DFT results

r2SCAN+rVV10 run on PbYCuTe₃ (No. 63) finished: theoretical smallest direct gap = 1.15 eV, theoretical E_gap with SO coupling = 0.36 eV
r2SCAN+rVV10 run on C13H9BF2N2O (Cc) finished: theoretical smallest direct gap = 1.85 eV
HSE06 run on SrCuAs (P63/mmc) finished: theoretical smallest direct gap = 0.89 eV, theoretical E_gap with SO coupling = 0.50 eV
HSE06 run on W₂MoS₆ (No. 187) finished: theoretical smallest direct gap = 1.90 eV, theoretical E_gap with SO coupling = 1.39 eV, theoretical smallest direct gap including spin–orbit coupling (SOC) = 1.63 eV
r2SCAN+rVV10 run on Tl₄SeClF (No. 11) finished: theoretical smallest direct gap = 1.71 eV, theoretical E_gap with SO coupling = 1.15 eV
HSE06 run on Ba₅As₂PO (No. 36) finished: theoretical smallest direct gap = 0.85 eV
HSE06 run on Na₄CuAgAs₂ (No. 12) finished: theoretical smallest direct gap = 1.32 eV, theoretical E_gap with SO coupling = 1.28 eV
HSE06 run on CoRh₂Se₄ (No. 12) finished: theoretical smallest direct gap = 0.68 eV
HSE06 run on KLi₂Np₃S₈ (No. 160) finished: theoretical smallest direct gap = 1.37 eV
HSE06 run on C₃₄H₃₂N₂S₂ (No. 2) finished: theoretical smallest direct gap = 2.44 eV, theoretical E_gap with SO coupling = 2.44 eV
GW (G₀W₀@r2SCAN) run on Sb₂OSeS (No. 12) finished: theoretical smallest direct gap = 1.85 eV, Z factor at the valence band edge = 0.77, quasiparticle renormalization factor Z at the CBM = 0.79, theoretical E_gap with SO coupling = 1.79 eV, theoretical smallest direct gap including spin–orbit coupling (SOC) = 1.79 eV
r²SCAN run on SrAu₂F₈ (No. 82) finished: theoretical smallest direct gap = 3.04 eV, theoretical E_gap with SO coupling = 2.83 eV